At the HSE06-D3(BJ)//r2SCAN+rVV10 with a CCSD(T) cluster correction level, the etch step (*Si)SiF3 + Cl(g) → *Si• + SiClF3(g) (Cl• breaking the last Si-Si back bond; once the site has reacted with 2 F2) on Si(100)-(2×1) slab fully F-capped at the dimers, one F per dimer atom (1.18 nm^2 surface supercell) (remark: not checked against measurements; without the halogen atom's spin-orbit coupling) shows a binding energy of the reactant on the surface before reaction (negative if bound) of -0.11 eV and an E$_{rxn}$, isolated reactants to isolated products of -2.37 eV.

According to rev-vdW-DF2//r2SCAN+rVV10, the reaction Zn(C2H5)2(g) → ZnC2H5* + C2H5* (dissociative adsorption; ZnC2H5 goes to the Al adatom and C2H5 to the Al rest atom) at an adatom and the nearest rest atom (bare Al and bare Al) on clean AlN(0001)-2×2 with Al adatoms (1.00 nm² cell) (remark: not checked against measurements) has a reactant E$_{ad}$ (negative for exothermic adsorption) of -0.77 eV and a reaction energy ΔE (separated reactants → product) of -2.06 eV.

At the HSE06-D3(BJ)//r2SCAN+rVV10 level, the ligand transfer F* + AlCl3 → Cl* + AlFCl2, which hands Cl to a top Si atom (originally bonded to 3 O and 1 F) on amorphous SiO$_{2}$ (4.1 F nm⁻²) (1.45 nm^2 surface supercell) (remark: not checked against measurements; one patch of a glass that a learned potential made; the surface is metastable, as it has a lower form) shows a binding energy of the reactant on the surface before reaction (negative if bound) of -0.94 eV, an E$_{rxn}$, isolated reactants to isolated products of 0.31 eV, a reaction energy before product desorption, relative to the separated reactants of -0.67 eV and an E$_{des}$(product) of 0.99 eV.

According to ωB97M-V//r2SCAN+rVV10, the reaction PH3(g) → PH2* + H* (dissociative adsorption) at two neighbouring top atoms (bare C and bare C) on otherwise H-terminated diamond (111) surface (periodic surface cell, 0.88 nm²) (remark: not checked against measurements; a structure isn't fully relaxed; its electronic state is in doubt) has a pre-reaction adsorption energy, negative when bound of -0.32 eV and a reaction energy from separated reactants to product of -3.83 eV.

At the rev-vdW-DF2//r2SCAN+rVV10 level, the reaction H2O → OH* + H* (dissociative adsorption) on pristine Ti(0001) surface (periodic surface cell, 1.19 nm²) (remark: not checked against measurements; its electronic state is in doubt; r2SCAN+rVV10's magnetism here may be an artefact) shows a pre-reaction adsorption energy, negative when bound of -0.83 eV, a reaction energy from separated reactants to product of -3.44 eV and a reaction energy for the lowest-energy site found, from separated reactants to product of -3.85 eV.

According to rev-vdW-DF2//r2SCAN+rVV10, the etch step CHF3(g) → CHF (on 1 Ni) + 2 F (each on 1 Al) (CHF3 breaking its C-F bond) on bare NiAl(110) (0.92 nm² cell) (remark: not checked against measurements) has a binding energy of the reactant on the surface before reaction (negative if bound) of -0.16 eV and a reaction energy relative to the separated reactants of -1.35 eV.

According to RPBE//r2SCAN+rVV10, the etch step (*Ge)Si(OH)3 + H2O(g) → *GeH + Si(OH)4(g) (H2O breaking the last Si-Ge back bond) on Ge(111), with one H on each top Ge atom (1.25 nm² cell) (remark: not checked against measurements) has an initial-state adsorption energy E$_{ad}$ (negative for binding) of -0.19 eV, an E(separated products) − E(separated reactants) of -0.90 eV, an energy of the adsorbed products relative to the separated reactants of -0.73 eV and an E$_{des}$ of the gaseous product of -0.16 eV.

At the HSE06-D3(BJ)//r2SCAN+rVV10 level, the reaction O-H* + Zr(MeCp)2Me(OMe) → O-Zr(MeCp)2(OMe)* + CH4 (first ligand exchange) on hydroxylated α-Al$_{2}$O$_{3}$(0001) surface bearing 15.3 bridging OH per nm² (slab area 1.37 nm² per cell) (remark: not checked against measurements) shows a reactant E$_{ad}$ (negative for exothermic adsorption) of -1.13 eV, an E(separated products) − E(separated reactants) of -2.01 eV, a ΔE (separated reactants → adsorbed products, before desorption) of -2.28 eV and a ΔE$_{des}$ (gaseous product) of 0.27 eV.

At the r2SCAN+rVV10 level, the etch step (*N)2(*NH)SiF + HBr(g) → (*N)2SiBrF···*NH2 (HBr adding across the Si-N back bond (to *NH)) on β-Si$_{3}$N$_{4}$(0001) terminated with 6.0 NH$_{2}$/nm² and 6.0 NH/nm² (1.50 nm^2 surface supercell) (remark: not checked against measurements; a proton is already shared or passed in the adsorbed state) shows a binding energy of the reactant on the surface before reaction (negative if bound) of -1.25 eV.

According to RPBE//r2SCAN+rVV10, the reaction O-La(C5H5)2* + H2O → O-La(C5H5)(OH)* + CpH (co-reactant's ligand exchange; following O-H* + LaCp3 → O-La(C5H5)2* + CpH; the grafted La is bonded to one O and two OH of the surface) on hydroxylated hexagonal La2O3(0001), with 10.0 OH per nm² (1.20 nm² cell) (remark: not checked against measurements; the reference surface relaxed to a lower form; the surface rearranged as it relaxed) has a pre-reaction adsorption energy, negative when bound of -0.35 eV, an energy of reaction between isolated reactants and isolated products of -0.43 eV, a reaction energy ΔE, separated reactants → adsorbed products (before desorption) of -0.21 eV and an energy required to desorb the gaseous product of -0.22 eV.

According to rev-vdW-DF2//r2SCAN+rVV10, the reaction SiHCl3(g) → SiHCl2* + Cl* (dissociative adsorption) at the two atoms of one dimer (bare Si and bare Si) on otherwise H-covered 3C-SiC(001)-2×1 (1.52 nm² cell) (remark: not checked against measurements) has a pre-reaction adsorption energy, negative when bound of -0.47 eV and a reaction energy from separated reactants to product of -2.68 eV.

At the RPBE//r2SCAN+rVV10 level, the reaction B(C2H5)3(g) + H* → B(C2H5)2* + C2H6(g) (exchange with a surface group; the molecule's C atom bonds to the surface group's H atom, and the rest of the molecule stays on the surface) at a surface Ga atom on hydrogen-covered GaN(0001) (three-quarters of the surface atoms H-terminated, A = 1.05 nm² per cell) (remark: not checked against measurements) shows a pre-reaction adsorption energy, negative when bound of 0.46 eV, an energy of reaction between isolated reactants and isolated products of 0.69 eV, a reaction energy ΔE, separated reactants → adsorbed products (before desorption) of 1.03 eV and an energy required to desorb the gaseous product of -0.34 eV.

According to rev-vdW-DF2//r2SCAN+rVV10, the reaction PH2C(CH3)3(g) → PHC(CH3)3* + H* (dissociative adsorption; PHC(CH3)3 goes to the Ga atom and H to the As atom) at two bonded surface atoms (bare Ga and bare As) on clean GaAs(110) surface (periodic surface cell, 1.35 nm²) (remark: not checked against measurements) has a pre-reaction adsorption energy, negative when bound of -1.01 eV and a reaction energy from separated reactants to product of -0.47 eV.

At the ωB97M-V//r2SCAN+rVV10 level, the ligand transfer F* + SiCl3(CH3) → Cl* + SiFCl2(CH3), which hands Cl to the added Zr atom (originally bonded to 6 F) on β-ZrF$_{4}$(100) carrying one extra ZrF$_{4}$ formula unit (1.54 nm^2 surface supercell) (remark: not checked against measurements) shows a binding energy of the reactant on the surface before reaction (negative if bound) of -0.54 eV, an E$_{rxn}$, isolated reactants to isolated products of -0.03 eV, a reaction energy before product desorption, relative to the separated reactants of -0.79 eV, an E$_{des}$(product) of 0.76 eV and a ΔE$_{r}$ between separated reactants and separated products, surface in its lowest-lying structure found of -0.22 eV.

According to rev-vdW-DF2//r2SCAN+rVV10, the etch step XeF2(g) → F (on 1 Ga) + XeF (near the surface, with no covalent bond to it) (XeF2 breaking its Xe-F bond) on bare GaP(110) (1.25 nm² cell) (remark: not checked against measurements) has a binding energy of the reactant on the surface before reaction (negative if bound) of -0.62 eV and a reaction energy relative to the separated reactants of -0.97 eV.

At the HSE06-D3(BJ)//r2SCAN+rVV10 level, the ligand transfer F* + Hacac → acac* + HF, which hands acac to a top Sn atom (originally bonded to 5 O and 1 F) on fluorinated (110) surface of rutile SnO$_{2}$ bearing 9.3 F atoms per nm² (1.29 nm^2 surface supercell) (remark: not checked against measurements; its electronic state is in doubt; sensitive to the slab's thickness) shows a binding energy of the reactant on the surface before reaction (negative if bound) of -0.68 eV.